According to r2SCAN+D4, selenium-site chlorine (site 3 of 4) in AlGaP2Se8 (C2) (with 12.5% chlorine) has a total magnetic moment per cell of 1 μB and a largest local spin magnetic moment μ_spin of 0.165 μB. According to DFT (LDA), oxygen-site nitrogen in montroydite (mercury(II) oxide) (Pnma) (sublattice concentration 1/16) has a total magnetic moment per cell of 1 μB and a largest local spin magnetic moment μ_spin of 0.662 μB. According to r2SCAN+rVV10, the rocksalt thorium mononitride (001) surface (7.7 Å thick film) has a near-Fermi-level density of states (DOS, window half-width ≈ 0.2 eV) of 0.347 states/eV per atom. At the DFT-PBE level, the Si2P2O (010) surface (Cmc2_1) (12.7 Å thick film) shows a surface formation energy of 0.73 J/m2.